First-principles data

With DFT (PBEsol), we obtain for monoclinic Ti4CrWN6 in C2/m (remark: doubtful: it includes the strain energy of another functional's geometry) an energy relative to the composition-weighted average of Ti2CrN3 and Ti2WN3 in their Immm forms of 2.803 meV per atom.